compound	symmetry	case	functional	remark	average distance between the defect S and its 4 neighbouring Ge atoms in a supercell of 64 lattice sites sampled at a single k-point [angstrom]	total spin magnetic moment [μB]
zinc-blende SiGe	F-43m	S on Si's site, an ordered alloy, charge +1, Td symmetry	r2SCAN	the cell may be too small	2.518	1